| compound | case | functional | remark | average length of the stretching bonds [Å] |
|---|---|---|---|---|
| amorphous SiO2 with 4.1 OH per nm² | band of the Si-O stretch of OH bonded to Si (one mode per cell) at the reacting site after the step O-H* + (O)2Hf(NEtMe)2* → (O)3Hf(NEtMe)* + HNEtMe (earlier: Hf(NEtMe)4 binds at O-H and loses NEtMe as HNEtMe, then the grafted group loses NEtMe as HNEtMe to another O-H), 1.5 nm² cell | PBEsol | one small patch, and a learned potential made the glass; the product may have lower forms | 1.606 |